r²SCAN + T-matrix and Boltzmann transport gives As on the Al site in zinc blende AlP (No. 216) (neutral, 1e20 defects/cm³) (remark: this method missed its lab check) a phonon thermal conductivity degradation (T = 300 K) of 65 % and an excess thermal resistivity at 300 K of 17 m K/kW.
hybrid DFT (HSE06) gives the Al–vacancy pair in Si (net spin 1 μB at charge 0 and 2 μB at charge -1) (remark: the spin is unsure; such values missed their lab check) an emission bandwidth at 0 K for electron capture by a center of charge 0 of 0.09 eV and a spectral width of the emission at T = 0 K (h⁺ capture, initial q = -1) of 0.04 eV.
optB88-vdW//rev-vdW-DF2 gives the Si(CH3)3(OC(CF3)(CHC(CF3)(O))) adsorbate on the (111) surface of copper (remark: the same calculation in rev-vdW-DF2 missed its lab check on binding energies) a Gibbs free energy change on adsorption (harmonic) at 200 °C and 10 Pa of 0.51 eV, a Gibbs free energy change on adsorption (harmonic) at 300 °C and 10 Pa of 0.83 eV and a Gibbs free energy change on adsorption (harmonic) at 400 °C and 10 Pa of 1.14 eV.
DFT (r2SCAN) predicts that an oxygen divacancy in beta-Ga2O3 (No. 12) (charge 0, on the O site with 3 Ga at 1.84 to 1.94 Å, atom: Ga with 3 O at 1.89 to 1.93 Å and 1 Ga at 2.49 Å, 1.6 Å from the defect) (remark: the vacancy's electrons may be shared out unevenly) has a ground-state q_Bader(Ga) of 1.32 e and a change in Ga Bader charge relative to the perfect crystal of -0.59 e.
r²SCAN+rVV10 predicts that an α-quartz SiO2(0001) slab with 0.7 HF adsorbed per nm² of its initially bare, Si–O–Si-bridged face (1.44 nm² cell) (remark: a rebuilt layer, which a real surface needn't reach; from a provisional projection) has an ICOHP_avg,before of retained O–Si back bonds for surface O that ends up bonded to 1 added H of -8.95 eV and a ⟨ICOHP⟩ of intact O–Si backbonds, after modification, surface O with 1 added H of -9.46 eV.
DFT (r2SCAN) predicts that an In atom (bonded to 6 O; 3.79 Å from the defect) at an O vacancy (charge 0; the missing O was bonded to 1 In, 1 Ga and 1 Zn; nearest metals Ga at 1.5 Å, Zn at 1.6 Å, In at 2.1 Å, In at 3.2 Å and In at 3.4 Å) in amorphous phase of In-Ga-Zn-O with 4:2:3 cation stoichiometry (remark: not checked against measurements; a learned potential made the glass; with the core hole its sign may differ) has an initial-state In 1s core-level binding energy shift relative to the In average in the defect-free film of -0.04 eV and an initial-state chemical shift of the In 1s XPS binding energy from the same atom's defect-free value of -0.01 eV.
LAK on r²SCAN geometries gives an In atom (neighbours O at 2.12, 2.17, 2.20, 2.24, 2.26 and 2.34 Å; nearest metal Zn at 3.09 Å; 5.13 Å from the defect) at an O vacancy (charge +1; the missing O was bonded to 3 In; nearest metals In at 2.1 Å, In at 2.5 Å, In at 2.6 Å, In at 3.1 Å and In at 3.3 Å) in amorphous indium zinc oxide with an atomic In:Zn ratio of 5:1 (remark: not checked against measurements; a learned potential made the glass; it may ionize in a larger cell; the isotropic part lacks core polarization; this form is never the stable one in HSE06) a ¹¹⁵In isotropic hyperfine coupling constant of 228 MHz, a ¹¹⁵In HFCC (smallest-magnitude principal component) of 225 MHz, an intermediate-magnitude principal value of the ¹¹⁵In hyperfine tensor of 225 MHz and a principal value of A(¹¹⁵In) with the largest magnitude of 234 MHz.
r²SCAN+rVV10 with HSE06 band edges predicts that P on the Te site in α-Sb2Te3 (on the 6c site with 3 Sb neighbours at a mean 3.00 Å, with the pure elements as reservoirs) (remark: an unsure finite-size correction; not checked against measurements) has a midgap formation energy of 0.63 eV and a defect charge state q (EF at midgap) of -1 e.
r²SCAN+rVV10 predicts that perovskite SrHfO3 with 1 Sr vacancy and 1 O vacancy in 8 formula units (lowest arrangement found, stress-free, space group Pm) (remark: not checked against measurements) has an effective coordination number (ECoN) of Hf of 5.7, a largest Hf displacement magnitude u_max from ideal positions of 0.19 Å and a largest O displacement magnitude u_max from ideal positions of 0.62 Å.
ωB97X-D3(BJ) gives gaseous SiMe3(Me-amd)⁺ (doublet, cation of: (N,N'-dimethylacetamidinato)trimethylsilane) a ZPVE of 6.627 eV.
rev-vdW-DF2 gives adsorbed CHCHCHCHCH on Rh(111) with preadsorbed I at 3.0 atoms/nm² (1.01 nm² cell) (remark: this method missed its lab check on clean surfaces) a formation energy ΔEf with respect to gaseous CH4 and H2 of 4.25 eV and a change in E_ads with respect to the pristine surface (positive = less strongly bound) of 0.29 eV.
DFT (r2SCAN) gives a Ga atom (bonded to 5 O at 1.83 to 2.15 Å) in InGaZnO4 (amorphous, low density, 4.75 g/cm³) (defect-free, quenched sample 7) (remark: such values missed their lab check; a learned potential made the glass) a gallium-71 quadrupolar coupling C_Q of 10.6 MHz and an asymmetry ηQ of the quadrupole coupling tensor of 0.55.
CCSD(T)//ωB97X-D3(BJ) predicts that the gas-phase dissociation TaO(OMe)2 → Ta(OMe)2 + O (remark: not checked against measurements; a ground state's spin is unsure) has a bond dissociation energy (BDE) at 0 K of 7.69 eV.
CCSD(T)//ωB97X-D3(BJ) gives the gas-phase dissociative ionization e⁻ + CoCp(CO) → CoCp⁺ + CO + 2 e⁻ (remark: not checked against measurements; some of this molecule's thresholds have a large triples correction) a thermodynamic energy threshold E_thr at 0 K of 8.90 eV.
HISS gives the complex formed by an O monovacancy and the H interstitial in ZnO (net spin 0 μB at charge +3 and 1 μB at charge +2, in a metastable form at charge +3) (remark: one charge is never the lowest (negative U); the pair isn't bound at some charges; this method missed its lab check) a triple donor level (+3/+2) above Ev of 1.89 eV and a triple donor level (+3/+2) below Ec of 1.57 eV.
ωB97M-V//ωB97X-D3(BJ) gives the gas-phase dissociation n-C5H12 → CH3CH2CH2CH2CH2 + H (parent molecule: pentane) (remark: not checked against measurements) a bond dissociation energy (BDE) at 0 K of 4.30 eV.